First-principles data

| formula | symmetry | method | result |
|---|---|---|---|
| ScIn3O6 | R3 | r²SCAN | D_calc 6.45 g/cc; energy relative to competing phases 37 meV atom⁻¹; cohesive energy of the solid 5.14 eV/atom |
| tetragonal Cr3Ru2InGe | No. 129 | r²SCAN | D_calc 8.66 g/cc; energy relative to competing phases 190 meV atom⁻¹; cohesive energy of the solid 4.19 eV/atom; total DOS at the Fermi energy 0.73 per eV per atom |